The point defect Ag_i in Bi4SeS5 (space group C2/m) was studied in r2SCAN+rVV10, against HSE06's band edges, where its defect's deepest level, from the nearer band edge equals 0.28 eV.
The point defect Co_i in NaBaSn (space group Imm2) was studied in r2SCAN, against HSE06's band edges, where its defect's deepest level, from the nearer band edge equals 0.05 eV.
The point defect Li_Mg in AgMg2AlTe4 (space group I-42m) was studied in r2SCAN+rVV10, against HSE06's band edges, where its defect's deepest level, from the nearer band edge equals 0.41 eV and its dopant acceptor level above the valence-band top equals 0.41 eV.
The point defect Mg_i in CdZnSi2P4 (space group I-4) was studied in r2SCAN, against HSE06's band edges, where its defect's deepest level, from the nearer band edge equals 0.14 eV.
The point defect Si_i in B1 CdO was studied in a hydrogen-like model (on r2SCAN's band mass) (remark: a hydrogen-like estimate), where its defect's deepest level, from the nearer band edge equals 0.11 eV.
The point defect Ca_Y in M'-YTaO4 (space group P2/c) was studied in r2SCAN, against HSE06's band edges, where its defect's deepest level, from the nearer band edge equals 0.89 eV, its defect's acceptor level, above the valence-band top equals 0.89 eV, its defect's classical barrier to capture equals 2.08 eV and its peak energy of the acceptor's emission equals 3.40 eV.
The point defect Sn_Sb in Sb(N3)3 (space group P-1) was studied in r2SCAN+rVV10, against HSE06's band edges, where its defect's deepest level, from the nearer band edge equals 1.13 eV and its defect's donor level, below the conduction-band bottom equals 1.13 eV.
Within r2SCAN+rVV10, against HSE06's band edges, interstitial H in Ag2HfTe3 (space group C2/m) is found to have a defect's deepest level, from the nearer band edge of 0.36 eV, a defect's donor level, below the conduction-band bottom of 0.69 eV, a defect's acceptor level, above the valence-band top of 0.36 eV and a formation energy of interstitial H⁺ at the valence-band top of 1.31 eV.
The point defect Na_Cd in Cd4TeSe3 (space group Pmm2) was studied in r2SCAN+rVV10, against HSE06's band edges, where its defect's deepest level, from the nearer band edge equals 0.35 eV, its defect's acceptor level, above the valence-band top equals 0.35 eV, its defect's classical barrier to capture equals 0.27 eV and its peak energy of the acceptor's emission equals 0.60 eV.
Within r2SCAN+rVV10, against HSE06's band edges, the point defect B_C in C2H6P2S6 (space group P2_1/c) is found to have a defect's deepest level, from the nearer band edge of 1.27 eV, a defect's donor level, below the conduction-band bottom of 1.71 eV and a dopant acceptor level above the valence-band top of 1.27 eV.
The point defect Al_i in δ′-SrSiO3 (space group P2_1/c) was studied in r2SCAN, against HSE06's band edges, where its defect's deepest level, from the nearer band edge equals 2.70 eV.
Within a hydrogen-like model (on r2SCAN's band mass), the point defect Li_Be in BeSnAsP (space group Cc) (remark: a hydrogen-like estimate) is found to have a defect's deepest level, from the nearer band edge of 0.03 eV and a dopant acceptor level above the valence-band top of 0.03 eV.